| Crystal | Symmetry | System | Theory | Remark | Electron effective mass [electron masses] |
|---|---|---|---|---|---|
| molybdite (MoO3) | - | - | LDA | - | 0.70 |
| orthorhombic WMoSe4 | Pmma | nanosheet, layer count 1 | PBE+D3(BJ) | doubtful | 0.68 |
| triclinic Mg3ZnSi4N8 | P1 | - | GGA-PBEsol | - | 0.35 |
| monoclinic GaBAl6N8 | Pm | - | optB88-vdW | - | 0.35 |
| La2BiAlO6 | R-3 | - | AM05 | - | 0.85 |
| TaNbO5 | Pmc21 | - | GGA-PBEsol | doubtful | 0.75 |
| BiSbSTe2 | - | nanosheet | r²SCAN | - | 0.12 |
| monoclinic KAgSiO3 | C2/c | - | r²SCAN | - | 0.43 |
| NaLiCuW2O8 | P1 | - | GGA-PBE | - | 1.31 |
| orthorhombic CrOCl | Pmmn | nanosheet, layer count 1 | r2SCAN+rVV10 | - | 1.21 |
| GaBSbP | I212121 | - | GLLB-SC | doubtful: the gap is so narrow that the bands may be inverted | 0.29 |
| Al7InP3As2Sb3 | Pm | - | GGA-PBEsol | - | 0.29 |
| tetragonal K4Na2MnCl8 | I4/mmm | - | GGA-PBEsol | doubtful | 8.48 |
| ZrSn2Se3S3 | - | nanosheet | rSCAN | - | 0.57 |
| monoclinic Mg3Cd3Zn6Se8S4 | Cm | - | GGA-PBE | - | 0.13 |
| trigonal InAlP2 | P3m1 | - | TPSS | - | 0.36 |
| rhombohedral CdZn4S5 | R3m | - | RPBE | - | 0.19 |
| SnGeBi4Te8 | Cm | - | PBEsol+D3(BJ) | doubtful: the gap is so narrow that the bands may be inverted | 0.09 |
| monoclinic Sn3GeS8 | P2/m | - | r2SCAN+D3(BJ) | - | 0.57 |
| Ca2TiSnO6 | P4/mmm | - | GGA-PBEsol | doubtful | 1.74 |
| orthorhombic MgCdHgTe3 | Imm2 | - | GGA-PBE | - | 0.07 |
| Ge3Sn3N8 | Pm | - | PBEsol+D3 | - | 0.17 |
| tetragonal HfZr2N4 | I-42d | - | r²SCAN | - | 0.59 |
| YScNb2O8 | P2 | - | GGA-PBEsol | - | 2.13 |